r2SCAN+rVV10//rev-vdW-DF2 gives cyclo[C(CHCH3)CHCHCHCH] adsorbed on Rh(100) (remark: the same calculation in rev-vdW-DF2 missed its lab check on binding energies) a ΔG_ads (harmonic approximation, 200 °C, 10 Pa) of -3.14 eV, a ΔG_ads (harmonic approximation, 300 °C, 10 Pa) of -2.84 eV and a ΔG_ads (harmonic approximation, 400 °C, 10 Pa) of -2.54 eV.
PBEsol on HSE06 geometries gives F on O's site next to Si on Hf's site in HfO2 (Pca21) (charge 0, spin 1/2, on the O site with 3 Hf at a mean 2.10 Å, about C1 symmetry, nucleus: O with 1 Si at 1.70 Å and 2 Hf at 2.10 to 2.23 Å, 1.7 Å from the atom with the most spin) (remark: this charge is never the stable one; the electron may be partly the host's own) an isotropic part of the ¹⁷O hyperfine tensor of -40.4 MHz, a ¹⁷O dipolar hyperfine coupling T (A∥ = a_iso + 2T) of -5.81 MHz, a ¹⁷O C_Q of -3.01 MHz and a spin density integrated over the atom's Voronoi cell of 0.040 electrons.
HSE predicts that magnesium incorporated on the aluminum sublattice in theta-Al2O3 (on the Al site with 6 O neighbours at a mean 1.93 Å, net spin 2 μB at charge +1 and 1 μB at charge 0) has a (+/0) level relative to the valence band maximum of 0.19 eV and a (+/0) level's depth below the conduction band minimum of 6.38 eV.
PBEsol with a finer k-mesh on r2SCAN+rVV10 geometries predicts that a shorted MIM capacitor with a wurtzite Al0.67Sc0.33N(0001) dielectric and Mo(110) electrodes (8 cation planes thick, ordered alloy with zigzag chains of the rarer cation, bcc Mo strained to fit the film, abrupt single-domain model, with Pt in place of the metal of the electrode's first plane at its top interface, polarized away from the top interface) (remark: the same calculation in HSE06 missed its lab check; an electrode reconstructed) has an electron injection barrier at the electrode from which the polarization points away of 1.54 eV, an electron barrier height for polarization directed toward the interface of 1.05 eV, a hole injection barrier at the electrode from which the polarization points away of 1.13 eV and a p-type SBH (polarization into the interface) of 1.62 eV.
r²SCAN gives KTaO3 (Pm-3m) (cubic perovskite structure, in shear on (001) along [110], other stresses relaxed) (remark: past the first instability in r2SCAN) a bond distance r_K–O (bond with the largest elongation, shear strain 7%) of 2.894 angstrom, a bond distance r_K–O (bond with the largest elongation, shear strain 10.5%) of 2.931 angstrom, a bond distance r_K–O (bond with the largest elongation, shear strain 14%) of 2.970 angstrom, a bond distance r_K–O (bond with the largest elongation, shear strain 17.5%) of 3.010 angstrom, a bond distance r_K–O (bond with the largest elongation, shear strain 21%) of 3.052 angstrom and a bond distance r_K–O (bond with the largest elongation, shear strain 24.5%) of 3.095 angstrom.
PBEsol on r2SCAN geometries gives interstitial Mg in amorphous Ru70Ta30 (relaxed from the largest voids, mean over sites) (remark: not checked against measurements; a learned potential made the glass; other atoms move most in some hops; some hops don't start from their lowest state) a saddle-point energy of the lowest-barrier hop relative to bulk Mg of 2.54 eV.
HSE06 on r2SCAN+rVV10 geometries predicts that polar orthorhombic (Pca21) HfO2 with In on 6.25% of the cation sites and compensating vacancies on 1.56% of the O sites (clamped to the polar phase's (111) plane at 0% biaxial strain, in its own lowest orientation, one quasi-random Hf30In2O63 cell) (remark: not checked against measurements) has a computed E_g (counting any defect levels) of 5.1 eV.
transition-state theory with Eckart tunneling on ωB97M-V//ωB97X-D3(BJ) gives the gas-phase reaction between MoOCl3 and BCl3 yielding the addition product Mo(BCl2O)Cl4 (remark: not checked against measurements; may be far slower at low pressure) a log10 of the high-pressure-limit rate constant (cm³ molecule⁻¹ s⁻¹) at 100 °C of -16.3, a log10 of the high-pressure-limit rate constant (cm³ molecule⁻¹ s⁻¹) at 200 °C of -16.2, a log10 of the high-pressure-limit rate constant (cm³ molecule⁻¹ s⁻¹) at 300 °C of -16.0 and a log10 of the high-pressure-limit rate constant (cm³ molecule⁻¹ s⁻¹) at 400 °C of -15.9.
HSE predicts that an Al atom (bonded to 4 N at 1.79 to 1.90 Å; 1.8 Å from the defect's centre; 1.5 Å into the Al0.25Ga0.75N from the interface at the N face (000-1) of Al0.25Ga0.75N) at an N dangling bond (backed by two Ga and one Al) (charge -1; 1.0 Å into the Al0.25Ga0.75N from the interface at the N face (000-1) of Al0.25Ga0.75N) in a stack of SiO2/Al0.25Ga0.75N stack with interfaces on the polar Al0.25Ga0.75N faces (remark: one small model of the interface) has a q_IAO(Al) in the ground state of 1.08 e.
r²SCAN predicts that an O atom (bonded to 3 In and 1 Ga; to 2 In and 2 Ga without the defect; 3.55 Å from the defect) at an O vacancy (charge 0; the missing O was bonded to 3 Ga; nearest metals Ga at 1.6 Å, Ga at 2.0 Å, Ga at 2.1 Å, In at 3.3 Å and Ga at 3.4 Å) in amorphous indium gallium oxide with an atomic In:Ga ratio of 1:2 (remark: not checked against measurements; a learned potential made the glass; includes a lasting rearrangement of the glass; with the core hole its sign may differ) has an initial-state O 1s binding energy relative to the average for oxygen in the defect-free film of -0.09 eV and an initial-state O 1s core-level binding energy shift relative to the same atom in the defect-free structure of 0.13 eV.
transition-state theory on rev-vdW-DF2//r2SCAN+rVV10 gives the etch step (*N)2(*NH)SiH + HF(g) + HF(g) → (*N)2SiHF···*NH2 + HF(g) (HF adding across the Si-N back bond (to *NH), with a second HF as the proton's relay) on β-Si3N4(0001) with 6.0 Si-H and 6.0 NH per nm² (1.50 nm² cell) (remark: r2SCAN+rVV10 missed its lab check on barriers; the products lie above the transition state) a log10 of the rate constant in s⁻¹ for passage from the adsorbed state through the TS at 25 °C of 1.9, a log10 of the rate constant in s⁻¹ for passage from the adsorbed state through the TS at 250 °C of 6.1 and a log10 of the rate constant in s⁻¹ for passage from the adsorbed state through the TS at 600 °C of 8.3.
PBEsol ΔSCF on r2SCAN geometries gives C on O's site next to Ga on Zr's site in monoclinic ZrO2 (P21/c) (charge -3, on the O site with 4 Zr at 2.15 to 2.27 Å, atom: C with 1 Ga at 1.95 Å and 3 Zr at 2.18 to 2.21 Å, part of the defect) (remark: such values missed their lab check; less sure, as charge may have moved towards the hole) a C 1s core-level shift with respect to the carbon interstitial in the +4 charge state of -10.87 eV.
LAK on r2SCAN geometries predicts that an O atom (bonded to 2 In and 2 Ga at 2.00 to 2.28 Å) in a-InGaZnO (In:Ga:Zn = 3:2:1) (defect-free, quenched sample 8) (remark: such values missed their lab check; a learned potential made the glass) has a ¹⁷O quadrupolar coupling constant C_Q of -2.43 MHz.
HSE06 on r2SCAN geometries predicts that a Zn atom (bonded to 4 O and 1 H; to 4 O without the defect; 1.74 Å from the defect) at an O vacancy holding two H (charge +2; as one H on metal and a hydroxyl; the missing O was bonded to 3 In and 1 Zn; nearest metals Zn at 1.7 Å, In at 2.0 Å, In at 2.6 Å, In at 3.0 Å and In at 3.6 Å) in amorphous indium zinc oxide with an atomic In:Zn ratio of 1:3 (remark: such values missed their lab check; a learned potential made the glass) has a ⁶⁷Zn quadrupole coupling constant (C_Q) of 21.6 MHz.
GGA-PBEsol predicts that the band of the Si-O stretch of O bonded to Al and Si (mixed with the Al-O stretch of O bonded to Al and Si; one mode per cell) at the reacting site after the step O-SiMe3* + AlMe3 → O-AlMe2* + SiMe4 (earlier: SiMe3(NMe2) binds at O-H and loses NMe2 as HNMe2) on α-cristobalite SiO2(101) with 4.9 single silanols per nm² (1.6 nm² cell) (remark: such values missed their lab check in r2SCAN+rVV10; the product may have lower forms) has an ω_harm of 1067 cm-1.
PBEsol on HSE06 geometries gives N on O's site next to Ti on Hf's site in HfSiO4 (I41/amd) (charge 0, spin 1/2, about Cs symmetry, nucleus: O with 1 Si at 1.62 Å and 2 Hf at 2.11 to 2.26 Å, 2.84 Å from the atom with the most spin, mean of 2 alike) (remark: the sign means little, as η is near 1) a ¹⁷O C_Q of -2.42 MHz.
PBEsol on r2SCAN geometries predicts that an extra Ni atom in amorphous SiOₓ with x = 1.5 (charge 0, mean over cells) (remark: not checked against measurements; the glass is a bond-switching model) has an activation barrier for moving 10 Å from the ground-state site of 1.80 eV.
optB86b-vdW on r2SCAN geometries gives osmium incorporated on the niobium sublattice in NbAl3 (I4/mmm, tetragonal) (rich limits set by the pure elements or spontaneous vacancies, ignoring other compounds) (remark: not checked against measurements) a defect formation energy of dissolved Os, Nb-rich chemical potentials, bulk Os reference of 1.34 eV and a defect formation energy of dissolved Os, Al-rich chemical potentials, bulk Os reference of -0.34 eV.
r2SCAN+rVV10 predicts that substrate-free 1L 2H-MoS2 with one Nb adatom (remark: the same atoms are lower as another defect; not checked against measurements) has a binding energy of the free neutral atom to the sheet (positive if bound) of 2.67 eV.
PBEsol on r2SCAN geometries gives cadmium incorporated on the nickel sublattice in NiSi2 (Fm-3m, cubic) (remark: not checked against measurements) a dissolution energy of Cd with elemental bulk Cd and Ni as reference states of 4.91 eV.
RPBE gives Mo substituting for Al at the Σ9 (221)[1-10] symmetric tilt grain boundary in CsCl-type NiAl (one solute atom per 0.74 nm²) (remark: not checked against measurements; the cut leaves faces that lie above the crystal's plain ones) a Rice-Wang change in work of separation per solute atom, solute at its most stable site on either fracture surface (negative if embrittling) of 0.11 eV.
rev-vdW-DF2 predicts that SiClF2 adsorbed on Si-terminated HfSi(210) (axes b < c < a) has a sum of net atomic Bader charges over the adsorbate of -0.82 e, a ΔΦ_ads at an area of 1.07 nm² per adsorbate of 0.55 eV and an ω_max of the adsorbate (harmonic) of 829 cm-1.
GGA-PBEsol gives the band of the Si-H stretch of SiH bonded to three Si (one mode per cell) at the reacting site before the step Si-H* + B2H6 → Si-B2H5* + H2 on Si(100)-(2×1)-H phase with all dimers doubly occupied as H–Si–Si–H (1.2 nm² cell) (remark: not checked against measurements) an out-of-plane IR intensity per cell of 14 km/mol.
r2SCAN-D4/SMD//B3LYP-D4 with no outer waters predicts that the aqueous conversion of [Pb(C6H4O7)(H2O)]²⁻ (distorted seesaw, singlet, ligand bound by 1 alcohol O and 2 carboxyl O) to [Pb(C6H4O7)]²⁻ (trigonal pyramidal, singlet, ligand bound by 1 alcohol O and 2 carboxyl O) (balanced by liquid water; ligand, in any protonation state: citrate) (remark: not checked against measurements) has a ΔG° at 25 °C of 1.0 kJ/mol.
rev-vdW-DF2 gives SiF2N(CH3)2* → SiFN(CH3)2* + F* on the Mo/Si-terminated (110) surface of tetragonal MoSi2 a Si-F bond length in the transition state (breaking bond) of 2.31 angstrom, a magnitude of the imaginary frequency at the transition state in the rigid-slab approximation of 161 cm-1, a q_ads(TS), net Bader charge of -0.60 e and a change in forward activation energy on including zero-point energy of -0.05 eV.
PBEsol + harmonic transition-state theory on rescaled r2SCAN geometries and vibrations predicts that phosphorus diffusing interstitially in Ti (P63/mmc, hexagonal) (in the slowest direction, along [001]) (remark: not checked against measurements; most of the impurity would be trapped at vacancies, so a measured diffusivity would be lower; reaching this path from the most stable site may cost more) has a log₁₀[D(100 °C)/(m² s⁻¹)] of -16.1, a log₁₀[D(400 °C)/(m² s⁻¹)] of -11.3, a log₁₀[D(800 °C)/(m² s⁻¹)] of -9.1, an activation energy for diffusion from the Arrhenius slope at 400 °C of 0.80 eV and a log₁₀[D₀/(m² s⁻¹)] at 400 °C of -5.3.
GGA-PBEsol gives the step edge parallel to [1-12] between (110) terraces of Cu (Fm-3m, cubic) (unreconstructed, one layer high) (remark: the same calculation in r2SCAN+rVV10 missed its lab check; not converged with the slab's thickness or the k-mesh; sensitive to numerical error, as the lowest step costs so little) an edge energy per length divided by that of the step parallel to [1-10] of 13.74.
r²SCAN predicts that a Ga atom (bonded to 4 O; 2.26 Å from the defect) at interstitial H (charge -1; as a hydroxyl; nearest metals Ga at 2.3 Å, Ga at 2.5 Å, Ga at 2.6 Å, Zn at 2.7 Å and Ga at 2.9 Å) in amorphous Ga-Zn oxide (Ga:Zn = 5:1) (remark: not checked against measurements; a learned potential made the glass; metals trap two of the electrons; without the cell's charged background, about 0.2 eV higher per unit of positive charge; with the core hole its sign may differ) has an initial-state Ga 1s binding energy relative to the average for gallium in the defect-free film of 0.36 eV and an initial-state Ga 1s core-level binding energy shift relative to the same atom in the defect-free structure of -0.30 eV.
CCSD(T)//ωB97X-D3(BJ) predicts that gas-phase ligand exchange between Al(CH3)2Cl and SiH(CH3)3 to form AlH(CH3)2 and SiCl(CH3)3 (remark: not checked against measurements) has a heat of reaction ΔH at 298 K of 60.3 kJ/mol.
HISS predicts that V_O near the HfSiO4/Si(001) interface (1.2 Å into the amorphous HfSiO4 from interface 2, the lower (001) face of Si against HfSiO4, at a site bonded to 1 Hf + 1 Si, Fermi level at the VBM of Si, against O2 molecules) (remark: one site in one model; not converged with the cell's size; a lower structure may be missing; not checked against measurements) has a ΔE_f, charge state +2 of 6.16 eV.
ωB97M-V/C-PCM//B3LYP-D4 gives the aqueous oxidation of the Si-H bond of Si-H at a corner of a ten-atom cage cut from silicon and capped with H, as on a (111) face (a cluster model of silicon) by H2O2 with HCl (3 further explicit waters, etchant at 1 mol/L, its parts already together, one-step oxidation) (remark: this method missed its lab check) a G(reactant complex) − G(separated reactants) at 25 °C of 36.0 kJ/mol and a ΔG(separated reactants → product complex) at 25 °C of -392.2 kJ/mol.
harmonic transition-state theory on rev-vdW-DF2 predicts that CHN(C)CHCHN* dissociation into CHCHN* and CHNC* on the Co/Si-terminated CoSi2(110) surface (remark: this method missed its lab check on barriers; the barrier may be far too high, as the path may not begin at the reactant's lowest pose) has a lg(k_rev/s⁻¹) at 300 °C, site-normalised, unit coverages of 2.5.